First-principles data

According to DFT-PBEsol, a (100)-oriented surface of MgHg$_{2}$Zn$_{2}$Te$_{5}$ (Imm2) (8.9-Å-thick slab) has an electron affinity χ of 4.06 eV.
According to DFT-PBEsol, a (010)-oriented surface of ordered CdS$_{0.5}$Te$_{0.5}$ (Pmc2$_{1}$) (22.5-Å-thick slab) has an electron affinity χ of 4.57 eV.
According to r²SCAN+D3(BJ), a 2D sheet of NaAlP$_{2}$Se$_{6}$ (C2) (2 layers thick) has an electron affinity χ of 3.83 eV.
According to HISS, the (010) surface of HgZn2SSe2 (Cm) (6.0 Å film) has an electron affinity χ of 3.73 eV.
According to hybrid DFT (HSE06), a (110)-oriented surface of InGa$_{2}$As$_{3}$ (C222$_{1}$) (16.5-Å-thick slab) has an electron affinity χ of 3.45 eV.
According to DFT (r2SCAN), a (100)-oriented surface of Tl$_{2}$ZnSnSe$_{4}$ (I-42m) (12.0-Å-thick slab) has an electron affinity χ of 4.85 eV.
At the vdW-DF3-opt1 level, the (10-10) surface of BaTiV2O8 (P-3m1) (14.3 Å film) shows an electron affinity χ of 5.40 eV.
According to LAK, a (110)-oriented surface of MgSbSe$_{2}$Br (C2/m) (11.3-Å-thick slab) has an electron affinity χ of 3.96 eV.
At the DFT (r2SCAN) level, a (11-20)-oriented surface of LaPbSbO$_{6}$ (P312) (8.2-Å-thick slab) shows an electron affinity χ of 5.04 eV.
According to HISS, the (10-10) surface of Cs3F2Cl (P-3m1) (11.4 Å film) has an electron affinity χ of 1.02 eV.
At the r²SCAN+rVV10 level, a (11-20)-oriented surface of KTaO$_{3}$ (R-3) (8.1-Å-thick slab) shows an electron affinity χ of 2.20 eV.
At the hybrid DFT (HSE06) level, the (11-20) Ba2AuN surface (R3m, No. 160) (4.0 Å film) shows an electron affinity χ of 1.49 eV.
According to DFT (r2SCAN), the (010) surface of Cd4HgS3Se2 (R3m) (4.2 Å film) has an electron affinity χ of 3.85 eV.
At the hybrid DFT (HSE06) level, the (100) surface of YAgSe2 (P-421m) (6.6 Å film) shows an electron affinity χ of 3.72 eV.
According to DFT (LDA), a (100)-oriented surface of Al$_{5}$NP$_{3}$As (Imm2) (7.5-Å-thick slab) has an electron affinity χ of 4.33 eV.
According to hybrid DFT (HSE06), a (100)-oriented surface of ordered PbSe$_{0.5}$Te$_{0.5}$ (Pmn2$_{1}$) (11.4-Å-thick slab) has an electron affinity χ of 3.90 eV.
At the hybrid DFT (HSE06) level, a (001)-oriented surface of CdZrF$_{6}$ (Fm-3m) (8.4-Å-thick slab) shows an electron affinity χ of 3.73 eV.
At the DFT (r2SCAN) level, a (10-11)-oriented film of SrO (~15 Å thick) shows an electron affinity χ of 2.45 eV.
According to hybrid DFT (HSE06), the (11-20) surface of ZnAl4As4Se (R3m) (6.0 Å film) has an electron affinity χ of 4.72 eV.
According to DFT-PBEsol, a (010)-oriented surface of InAuZrTe$_{3}$ (P2$_{1}$/m) (8.1-Å-thick slab) has an electron affinity χ of 4.38 eV.
At the hybrid DFT (HSE06) level, a (100)-oriented surface of AmOCl (P4/nmm) (7.9-Å-thick slab) (remark: doubtful) shows an electron affinity χ of 3.05 eV.
According to DFT (r2SCAN), the (11-20) surface of FrYO2 (P63/mmc) (5.3 Å film) has an electron affinity χ of 1.04 eV.
At the hybrid DFT (HSE06) level, a (11-20)-oriented surface of ordered Hg$_{0.4}$Zn$_{0.6}$Te (R3m) (8.8-Å-thick slab) shows an electron affinity χ of 3.67 eV.
According to hybrid DFT (HSE06), a (0001)-oriented surface of CdO (P6$_{3}$/mmc) (9.5-Å-thick slab) has an electron affinity χ of 4.31 eV.
At the WC level, a sheet of In2Ga2S3Se (remark: doubtful) shows an electron affinity χ of 4.44 eV.
At the r²SCAN+D4 level, a 2D sheet of Ag$_{2}$CdP$_{2}$S$_{6}$ (C2/c) (2 layers thick) shows an electron affinity χ of 3.93 eV.
According to optB86b-vdW, the (010) surface of Al3P2Sb (Imm2) (12.1 Å film) has an electron affinity χ of 4.45 eV.
At the HSE12 level, a (100)-oriented surface of VMoTaO$_{6}$ (P-42$_{1}$m) (9.5-Å-thick slab) (remark: doubtful) shows an electron affinity χ of 5.01 eV.
At the DFT (LDA) level, a (11-20)-oriented surface of InAlPSb (R3m) (4.2-Å-thick slab) shows an electron affinity χ of 3.89 eV.
At the DFT-PBEsol level, a (100)-oriented surface of InGaSSe (Pmn2$_{1}$) (9.7-Å-thick slab) shows an electron affinity χ of 4.52 eV.
According to hybrid DFT (HSE06), a (11-20)-oriented surface of La$_{2}$LuScO$_{6}$ (P-6m2) (5.6-Å-thick slab) has an electron affinity χ of 1.32 eV.
At the mBEEF level, a (11-20)-oriented surface of MgCdSSe (P3m1) (6.3-Å-thick slab) shows an electron affinity χ of 3.57 eV.